Computed values

Pca2_1 HfO2 (001) slab in vacuum (6 cation layers), polar axis c, 1×2 cell, with 2 × (OH⁻ added on the positive face and H⁺ added on the negative face), doped with 1 Ta for Hf and 1 N for O per 52 Å² cell, dopants in the outermost cation layer at the polarization's positive face by LDA on r²SCAN+rVV10 geometries (remark: not checked against measurements; includes a lasting rearrangement of the host) => solution energy (taking up monoclinic TaON and giving off monoclinic HfO2) -0.541 eV per Ta
bond scission of adsorbed SiH3Cl that gives SiH3* and Cl* on copper (111) by harmonic transition-state theory on r²SCAN+rVV10//rev-vdW-DF2 (remark: the same calculation in rev-vdW-DF2 missed its lab check on barriers) => decadic logarithm of the forward rate coefficient in s⁻¹ at 200 °C 9.2, decadic logarithm of the forward rate coefficient in s⁻¹ at 300 °C 9.8, decadic logarithm of the forward rate coefficient in s⁻¹ at 400 °C 10.2, log10 of the reverse rate constant in s⁻¹ at 300 °C, per site at unit coverages 4.1, log10 γ at 300 °C, γ = reaction probability per gas-surface collision -0.1
AlH2(CH3) on the Al-terminated (100) surface of RuAl by detailed balance with unit sticking on optB88-vdW//rev-vdW-DF2 (remark: the same calculation in rev-vdW-DF2 missed its lab check on binding energies) => base-10 logarithm of the desorption rate constant in s⁻¹ at 200 °C -6.7, base-10 logarithm of the desorption rate constant in s⁻¹ at 300 °C -2.4, base-10 logarithm of the desorption rate constant in s⁻¹ at 400 °C 0.5
gas-phase reaction ZnF2 + H2S → ZnF(SH) + HF by r²SCAN-D4//PBE0-D3(BJ) (remark: not checked against measurements; the reactants first form a complex; the barrier from the reactants' complex may be much higher) => Δ‡H (one step, 298 K, from separated reactants) -28.1 kJ/mol
WF6 on the pristine trigonal α-quartz SiO2 (0001) surface closed by siloxane bridges, molecular adsorption, coverage 0.70 nm⁻² by rev-vdW-DF2//r²SCAN+rVV10 (remark: not checked against measurements) => ΔE_ads (negative means binding) -0.21 eV
cyclo[CCCH2CCHCHCHCH] on Si-terminated PtSi(011) (axes b < a < c) by r²SCAN+rVV10//rev-vdW-DF2 (remark: the same calculation in rev-vdW-DF2 missed its lab check) => formation energy referenced to gas-phase CH4 and H2 11.07 eV
corundum (Al2O3), C(O), charge 0, spin 1, about C2 symmetry, nucleus: Al with 5 O at 1.83 to 2.06 Å and 1 C at 2.09 Å, 2.09 Å from the atom with the most spin, mean of 2 alike by PBEsol on HSE06 geometries (remark: the isotropic part lacks core polarization) => isotropic ²⁷Al HFCC 39.7 MHz, ²⁷Al anisotropic hyperfine constant b (A∥ = a + 2b) 6.00 MHz
MoO2(ads) on Si-terminated t-MoSi2(112) with preadsorbed Si (16.9 nm⁻²), cell cross-section 1.24 nm^2 by r²SCAN+rVV10//rev-vdW-DF2 (remark: the same calculation in rev-vdW-DF2 missed its lab check on clean surfaces; the surface itself rearranges; the layer rearranges into a lower form than its reference; the layer has a lower arrangement that the search missed) => binding energy to the surface (negative if bound) -6.71 eV, adsorption energy relative to that on the clean surface (positive = destabilized) -0.22 eV
substitutional F at the O site in a-InGaZnO with In:Ga:Zn = 10:1:1, parent site O, CN = 3: Ga 1.84 Å, In 2.04 Å, In 2.14 Å, Fermi level: CBM, references: ½F2, ½O2 by DFT-r2SCAN (remark: a learned potential made the glass; not checked against measurements; one site in one model; in a larger cell the conduction band may take its electrons; includes a lasting rearrangement of the glass) => formation energy of the defect in the -1 charge state 0.62 eV
substitutional N on the O site in amorphous Ga-Zn-O (Ga:Zn = 5:1), q = 0, d(N–Ga) = 1.90, 1.92 Å, d(N–Zn) = 2.02 Å by DFT-r2SCAN (remark: a learned potential made the glass) => Bader charge of that N -1.16 e
clean (0001) surface of ruthenium, O atom (in CO; bonded to C) of the adsorbed product of the step Ni(CO)4 → Ni(CO)3* + CO*, surface coverage 0.99 nm⁻² by r²SCAN on r²SCAN+rVV10 geometries (remark: the product may have lower forms) => Bader charge on O in the ground state -1.13 e, Bader charge on O in the core-hole state, including the charge of the hole -0.72 e, ΔN_Bader of the adsorbate (core-hole state minus ground state, overestimates charge transfer) 0.98
gas-phase dissociation GeCl2(NEt2) → GeCl(NEt2) + Cl by ωB97M-V//ωB97X-D3(BJ) (remark: not checked against measurements) => BDE at 0 K 1.95 eV
reaction Rh(C2H4)2Cp(g) + 5/4 chd(g) → Rh(s) + 25/12 C6H6(g) + 2 C2H4(g) + 5/4 H2(g), chd: 1,3-cyclohexadiene by RPBE//rev-vdW-DF2 (remark: this method missed its lab check, putting depositions too far uphill) => reaction energy (electronic) -1.00 eV, reaction free energy ΔG(T = 200 °C, p_i = 1 bar for each gas) -3.29 eV, reaction free energy ΔG(T = 300 °C, p_i = 1 bar for each gas) -3.69 eV, reaction free energy ΔG(T = 400 °C, p_i = 1 bar for each gas) -4.10 eV
an isolated pair of neutral Ge and Br atoms, lowest electronic state found, spin-unrestricted by scalar-relativistic r²SCAN => total spin squared ⟨S²⟩ at an interatomic distance of 2 Å 0.76
chlorine adatom on bare amorphous HfO2, coverage of 0.84 nm⁻² by rev-vdW-DF2//r²SCAN+rVV10 (remark: not checked against measurements; one small patch, and a learned potential made the glass) => ΔE_ads (negative means binding) -1.74 eV, adsorption energy with respect to 1/2 Cl2(g) -0.32 eV
Si(100)-(2×1), with one H on each dimer atom, etch step (*Si)2(*SiH)Si(OH) + HF(g) → (*Si)(*SiH)SiF(OH) + *SiH (HF breaking the Si-Si back bond), 1.18 nm² cell by transition-state theory on HSE06-D3(BJ)//r²SCAN+rVV10 with a ωB97M-V cluster correction (remark: r2SCAN+rVV10 missed its lab check on barriers; a lower path may exist) => base-10 logarithm of the reaction rate in s⁻¹ per unoccupied site, starting from the gaseous reactant at 1 Torr and 25 °C -21.1, base-10 logarithm of the reaction rate in s⁻¹ per unoccupied site, starting from the gaseous reactant at 1 Torr and 250 °C -11.0, base-10 logarithm of the reaction rate in s⁻¹ per unoccupied site, starting from the gaseous reactant at 1 Torr and 600 °C -5.5, base-10 logarithm of the first-order rate constant in s⁻¹ for reaction of the adsorbed reactant at 25 °C -18.8, base-10 logarithm of the first-order rate constant in s⁻¹ for reaction of the adsorbed reactant at 250 °C -5.5, base-10 logarithm of the first-order rate constant in s⁻¹ for reaction of the adsorbed reactant at 600 °C 1.6
TiB2 (space group P6/mmm), H migration by the interstitial mechanism, at the highest saddle for diffusion within the (001) plane, H next to 2 B and 2 Ti by DFT-r2SCAN => ħω of H (softer of two modes perpendicular to the path, fixed host) 195 meV, higher vibrational energy ħω of H perpendicular to the migration path (host atoms fixed) 259 meV
C40 TaSi2(0001) with a flat, clean surface, minimal surface repeat unit by r²SCAN + Boltzmann transport (remark: this method missed its lab check on pure metals) => fraction of drift momentum lost in surface scattering, 1 - p (0 if specular) 0.124, direction-averaged (ρ − ρ_bulk)·d per surface of a thick film 3.30 μΩ cm nm, Δρ·t per surface in the large-thickness limit (current along the higher-conductivity of two perpendicular in-plane axes) 3.05 μΩ cm nm, resistivity increase times film thickness per surface in the thick-film limit, for current along the more resistive of two perpendicular surface axes 3.54 μΩ cm nm, surface diffuseness 1 − p of the unrelaxed structure (0 = fully specular) 0.113, Δρ·d per surface, thick-film limit, p = 0 26.53 μΩ cm nm
CO⁺ + Fe(C4H6) + 2e⁻ fragmentation channel of gas-phase Fe(C4H6)(CO) under electron impact, ligand: butadiene by ωB97M-V//ωB97X-D3(BJ) (remark: not checked against measurements; spin-contaminated) => 0 K thermochemical threshold energy 15.70 eV
amorphous multicomponent oxide with In, Ga and Zn cations in a mole ratio of 2:1:1, In atom (bonded to 5 O; 3.10 Å from the defect) at interstitial H (charge -1; as H on metal; nearest metals Ga at 1.8 Å, In at 2.0 Å, Zn at 2.5 Å, In at 3.1 Å and Ga at 3.2 Å) by LAK on r²SCAN geometries (remark: such values missed their lab check, which had only other elements; a learned potential made the glass; usually not the lowest form at this charge; the sign means little, as η is near 1) => ¹¹⁵In quadrupolar coupling constant C_Q -218 MHz
the aqueous cleavage of the Ge-Ge bond of GeH2(GeH3)-GeH3 (a cluster model of germanium) by HF with H3O⁺, 3 further explicit waters, etchant at 1 mol/L, its parts already together, direct path with no adduct by PBE0-D3(BJ)/SMD//B3LYP-D4 (remark: this method missed its lab check; ωB97M-V's barriers for Ge and SiGe are far above those from measured etch rates) => largest free energy barrier at 25 °C measured from the reactants or any preceding minimum 178.5 kJ/mol, log10(k_Eyring/s⁻¹) per bond at 25 °C with 1 mol/L pre-associated etchant -18.5
Ge(100)-(2×1), with one H on each dimer atom, reaction Ge-H* + SiH3Cl → Ge-Cl* + SiH4, 1.28 nm² cell by optB88-vdW//r²SCAN+rVV10 (remark: not checked against measurements) => ΔE_rxn (separated reactants → adsorbed products) -0.24 eV, reaction energy between isolated reactants and isolated products -0.03 eV, desorption energy E_des of the gas-phase product 0.21 eV
BPSG (Si28B6P4O75 model, Si:B:P = 14:3:2), reaction B-O + HCl → B-Cl + H-O of one molecule with one B-O bond, one 1.35 Å bond screened for low product energy, nearest neighbours 3 O for the attacked B and 1 B plus 1 Si for the leaving O, whose bond angle is 134° by r²SCAN+rVV10 (remark: this method missed its lab check on reaction energies; the glass is a bond-switching model; the attacked bond doesn't fully break) => reaction free energy ΔG (T = 25 °C, p = 1 bar for each gas) 0.03 eV, reaction free energy ΔG (T = 400 °C, p = 1 bar for each gas) 0.65 eV, reaction free energy ΔG (T = 900 °C, p = 1 bar for each gas) 1.45 eV
bare molybdenum(110), full inhibitor layer of butyltrihydroxysilane (bound by Si(nBu)(OH)3 → SiC4H11O3* + ½ H2), inhibitor coverage 5.2 nm⁻² (molecules), 1.54 nm² cell by r²SCAN+rVV10 (remark: this method missed its lab check on layers' densities and losses; its electronic state is in doubt; other bonds change too) => ΔE_r of re-attaching the weakest-held molecule -0.95 eV
bare tungsten(110), butylsilane adsorbed, simulation cell cross-section 1.13 nm² by transition-state theory on rev-vdW-DF2//r²SCAN+rVV10 (remark: this method missed its lab check on desorption) => activation energy for molecular desorption from the Arrhenius equation at 250 °C 3.05 eV, base-10 logarithm of the rate constant for desorption of the intact molecule in s⁻¹ at 150 °C -17.7, base-10 logarithm of the rate constant for desorption of the intact molecule in s⁻¹ at 250 °C -10.7, base-10 logarithm of the rate constant for desorption of the intact molecule in s⁻¹ at 350 °C -6.0, base-10 logarithm of the rate constant for desorption of the intact molecule in s⁻¹ at 450 °C -2.7
the gas-phase reaction TeF2 + H2O → TeF(OH) + HF by transition-state theory on ωB97M(2)//PBE0-D3(BJ) (remark: not checked against measurements; the barrier from the reactants' complex may be much higher) => log10(k_obs/s⁻¹) under pseudo-first-order conditions, 100 Pa co-reactant, 200 °C -0.1, log10(k_obs/s⁻¹) under pseudo-first-order conditions, 100 Pa co-reactant, 300 °C 0.3, log10(k_obs/s⁻¹) under pseudo-first-order conditions, 100 Pa co-reactant, 400 °C 0.7
AlNi (space group Pm-3m), P(i) migration by DFT-r2SCAN (remark: not checked against measurements) => 3D migration energy barrier E_m without zero-point correction 0.17 eV, E_m (3D diffusion, with ZPE) 0.16 eV
interstitial fluorine in amorphous indium gallium zinc oxide (In:Ga:Zn = 4:2:3), Fermi level at the conduction band edge, relative to ½F2 by DFT-r2SCAN (remark: a learned potential made the glass; not checked against measurements) => σ of the defect formation energy E^f over all sampled sites for q = -1 0.46 eV
interstitial Cu in amorphous GeS2, -1 charge state, Fermi level at the middle of the gap, averaged over supercells using the most stable site in each by r²SCAN+rVV10 on r²SCAN geometries (remark: not checked against measurements; a learned potential made the glass; the guest binds to a flaw of the glass in some cells) => incorporation energy with respect to bulk Cu -0.36 eV, solution energy relative to a free Cu atom -4.49 eV
beta-Ga2O3 (space group C2/m), La on Ga's site, octahedral Ga site, neutral, 1e20 defects/cm³, averaged over directions by r²SCAN + T-matrix and Boltzmann transport (remark: this method missed its lab check) => k_L (T = 200 K) 17.9 W/m-K, k_L (T = 400 K) 9.95 W/m-K, k_L (T = 600 K) 7.01 W/m-K
4-atom silver nucleus on the clean GaN(10-10) surface, putative global minimum, unreacted with the surface by rev-vdW-DF2 (remark: the same calculation in r2SCAN+rVV10 missed its lab check) => E_b = [n E_adatom/slab − E_cluster/slab − (n − 1) E_slab]/n 0.61 eV, binding energy of one atom to the rest of the adsorbed cluster, relative to an isolated adatom (positive if bound) 0.84 eV, ΔE per atom relative to bulk metal 0.70 eV, cluster binding energy per atom with respect to atoms in vacuum (> 0 if bound) 2.07 eV, fragmentation energy into adsorbed clusters of 2 and 2 atoms 0.40 eV
wurtzite AlN, P(N), Δμ_i = 0 for all elements, relative to the elemental phases by rev-vdW-DF2 with HSE06 band edges (remark: not checked against measurements) => formation energy with the Fermi level at midgap 4.54 eV, lowest-formation-energy charge state at midgap 0.00 e